Computed values

| Crystal | Symmetry | System | Functional | Remark | Result |
|---|---|---|---|---|---|
| diamond (carbon) | - | Pt substitutional (Pt_C), total magnetic moment 0 μB for q = 0 and 1 μB for q = -1, metastable configuration at q = -1 | r²SCAN | the spin is unsure | ΔQ in the one-dimensional configuration coordinate diagram (0/-1) 0.92 amu^½ Å; maximum ionic displacement between the 0 and -1 charge states 0.07 angstrom |
| cuprite copper(I) oxide | - | vacant Cu site (Va_Cu), total magnetic moment 1 μB for q = 0 and 0 μB for q = -1, metastable configuration at q = 0 | HISS | - | ΔQ in the one-dimensional configuration coordinate diagram (0/-1) 1.80 amu^½ Å; maximum ionic displacement between the 0 and -1 charge states 0.11 angstrom |
| interstitial O near the interface of amorphous HfO2 on amorphous InGaZnO4 | - | 4.5 Å into the amorphous InGaZnO4 from interface 2, bonded to 2 O at charge +2, bonded to 1 In + 2 Zn at charge -2 | HSE | one site in one model; a metastable level; the glass itself may hold the carrier; its depth differs with its charge; this method missed its lab check; includes rebonding | ΔQ = (Σ mi ΔR_i²)^½ between charge states 0 and -1 14.3 amu^½ Å |
| N_O near the a-Al2O3/a-InGa3Zn2O8 interface | - | mixed Ga/In/Zn coordination (1/2/1), 6.3 Å inside a-InGa3Zn2O8 from interface 1 | HSE | one site in one model; one charge is only metastable; the glass itself may hold the carrier; includes a wider rearrangement of the stack; not converged with the cell's size; an unsure charge correction; its depth differs with its charge; this method missed its lab check; includes rebonding | ΔQ = (Σ mi ΔR_i²)^½ between charge states +3 and +2 48.0 amu^½ Å |
| HfZrO4 | Pc | Ga on Hf's site next to a vacancy of O, on the O site with 2 Hf + 1 Zr neighbours at a mean 2.11 Å, net spin 1 μB at charge 0 and 0 μB at charge -1 | r²SCAN | one charge is never the lowest (negative U) | ΔQ in the one-dimensional configuration coordinate diagram (0/-1) 6.84 amu^½ Å; maximum ionic displacement between the 0 and -1 charge states 0.77 angstrom |
| diamond cubic silicon | - | Au substitutional adjacent to a Ge substitutional (Au_Si–Ge_Si), total magnetic moment 3 μB for q = 0 and 2 μB for q = -1, metastable configuration at q = -1 | HSE | the spin is unsure; the pair isn't bound at some charges | ΔQ in the one-dimensional configuration coordinate diagram (0/-1) 2.46 amu^½ Å; maximum ionic displacement between the 0 and -1 charge states 0.13 angstrom |
| α-aluminum oxide | - | Te substitutional on O (Te_O), overall spin moment 1 μB when the defect charge is +1, 0 μB when it is 0 | DD-r2SCAN | - | ΔQ in the one-dimensional configuration coordinate diagram (+1/0) 2.64 amu^½ Å; maximum ionic displacement between the +1 and 0 charge states 0.19 angstrom |
| bixbyite In2O3 | Ia-3 | N on O's site next to interstitial H, net spin 0 μB at charge +2 and 1 μB at charge +1, in a metastable form at charge +2 | r²SCAN | one charge is never the lowest (negative U) | ΔQ in the one-dimensional configuration coordinate diagram (+2/+1) 5.41 amu^½ Å; maximum ionic displacement between the +2 and +1 charge states 0.82 angstrom |
| IGZO (InGaZnO4) | No. 10 | Al substitutional on Ga adjacent to F in an interstitial position (Al_Ga–F_i), ordered cations, spin moment of 3 μB in the +2 charge state and 2 μB in the +1 charge state | HISS | the same atoms are lower as another defect | ΔQ in the one-dimensional configuration coordinate diagram (+2/+1) 3.93 amu^½ Å; maximum ionic displacement between the +2 and +1 charge states 0.31 angstrom |
| interstitial N near the interface of SiO2 on Si3N4 | - | 5.9 Å into the amorphous Si3N4 from interface 1, bonded to 3 Si at charge +1, bonded to 3 Si at charge -1 | HSE | one site in one model; the glass itself may hold the carrier; the defect moves or rebonds away from this site; this method missed its lab check; includes rebonding | ΔQ = (Σ mi ΔR_i²)^½ between charge states +1 and 0 6.0 amu^½ Å |
| c-boron nitride | - | N antisite on the B site (N_B), total magnetic moment 1 μB for q = -1 and 0 μB for q = -2, metastable configuration at q = -1 | DD-r2SCAN | - | ΔQ in the one-dimensional configuration coordinate diagram (-1/-2) 0.96 amu^½ Å; maximum ionic displacement between the -1 and -2 charge states 0.16 angstrom |
| wurtzite zinc oxide | No. 186 | In substitutional on Zn adjacent to a vacant O site (In_Zn–Va_O), total magnetic moment 0 μB for q = +3 and 1 μB for q = +2, metastable configuration at q = +2 | DD-r2SCAN | one charge is never the lowest (negative U); the pair isn't bound at some charges | ΔQ in the one-dimensional configuration coordinate diagram (+3/+2) 10.40 amu^½ Å; maximum ionic displacement between the +3 and +2 charge states 0.88 angstrom |
| rutile germania | - | Ni substitutional on Ge (Ni_Ge), overall spin moment 1 μB when the defect charge is -1, 2 μB when it is -2 | HISS | - | ΔQ in the one-dimensional configuration coordinate diagram (-1/-2) 1.25 amu^½ Å; maximum ionic displacement between the -1 and -2 charge states 0.12 angstrom |
| interstitial H near the interface of SiO2 on the polar faces of 4H-SiC (model 3) | - | 2.0 Å into the amorphous SiO2 from interface 2, the C face, (000-1), of 4H-SiC against SiO2, bonded to 1 C at charge +1, bonded to 1 C at charge -1 | HSE | one site in one model; includes a wider rearrangement of the stack; its depth differs with its charge; this method missed its lab check; includes rebonding | ΔQ = (Σ mi ΔR_i²)^½ between charge states +1 and -1 18.0 amu^½ Å |
| zinc-blende gallium arsenide | No. 216 | Cu substitutional on Ga (Cu_Ga), overall spin moment 2 μB when the defect charge is 0, 1 μB when it is -1 | HSE | - | ΔQ in the one-dimensional configuration coordinate diagram (0/-1) 1.78 amu^½ Å; maximum ionic displacement between the 0 and -1 charge states 0.07 angstrom |
| 4H-SiC | P63mc | C on Si's site next to Cl on C's site, on the hexagonal site of C and the quasi-cubic site of Si, net spin 0 μB at charge +3 and 1 μB at charge +2, in a metastable form at charge +2 | r²SCAN | - | ΔQ in the one-dimensional configuration coordinate diagram (+3/+2) 0.66 amu^½ Å; maximum ionic displacement between the +3 and +2 charge states 0.07 angstrom |